compound	symmetry	case	functional	remark	result	experimental value
In<sub>4</sub>P<sub>2</sub>AsSb	#160	Ge<sub>In</sub> (next to 3 P and 1 Sb), substituted fraction x = 1/16	r2SCAN+D3(BJ)	doubtful: it includes the strain energy of another functional's geometry	substitution energy 1.55 eV	-
Sn2GeSTe2	P3m1	(11-20) surface, 4.2 Å film	PBE	-	electron affinity 3.70 eV	-
Mg<sub>2</sub>SnSiN<sub>4</sub>	#82	(100) surface plane, 11.8 Å thick film	HSE06	-	calculated smallest direct gap 0.582 eV	-
TaMoN	#129	(100) surface plane, 7.7 Å thick film	SevenNet-0 (machine-learned potential)	-	surface energy 2.46 J/m2	-
rutile-type SiO<sub>2</sub>	-	(110) surface plane, 8.9 Å thick film	MACE-MPA-0 (machine-learned potential)	-	surface energy 1.11 J/m2	SiO2 (amorphous): mean surface energy = 0.259 J/m² (296 K, surface enthalpy, dried precipitated silica gel, heat of solution calorimetry)
BaSc2HfO6	Pmc21	-	MACE-MPA-0 (machine-learned potential)	-	shear modulus (Hill average) 60.85 GPa; Young's modulus (Hill average) 160.3 GPa; Poisson's ratio (Hill average) 0.318; longitudinal speed of sound in a polycrystal 5.958 km/s; transverse speed of sound in a polycrystal 3.081 km/s; elastic Debye temperature 436.8 K	-
AlInGa4Sb6	Cm	-	PBE	-	calculated band gap 0.00 eV	-
BiPO<sub>4</sub>	#63	(001) surface plane, 7.2 Å thick film	SevenNet-0 (machine-learned potential)	-	surface energy 0.29 J/m2	-
AlSb	-	-	PBEsol	doubtful	mean electronic relative permittivity 11.99; long-wavelength refractive index (mean over directions) 3.462	electronic permittivity = 9.88 (zincblende, 300 K), refractive index = 3.2 (298 K)
LaGe<sub>2</sub>NbO<sub>8</sub>	#119	-	PBEsol	-	formation energy -2.33 eV/atom	-
ordered AlP<sub>0.5</sub>Sb<sub>0.5</sub>	#160	(11-20) surface plane, 4.1 Å thick film	HSE06	-	electron affinity 3.46 eV	-
CaPbTe2	P4/mmm	neutral H interstitial, 32-atom cell, from the pure elements	TPSS	doubtful: it includes the strain energy of another functional's geometry	formation energy 1.56 eV	-
wurtzite InSb	#186	(11-20) surface plane, 9.4 Å thick film	HSE06	-	electron affinity 3.66 eV	InSb (F-43m): electron affinity = 4.6 eV
Ga2Al3P4As	Cm	(010) surface, 5.8 Å film	PBEsol	-	electron affinity 5.18 eV	-
beta-Ag<sub>2</sub>Te	-	(010) surface plane, 4.4 Å thick film	r2SCAN	doubtful: it includes the strain energy of another functional's geometry	surface energy 0.29 J/m2	-
ordered Sn<sub>0.2</sub>Ge<sub>0.8</sub>	#12	(100) surface plane, H-terminated 6.1 Å slab	r2SCAN	-	electron affinity 3.61 eV	-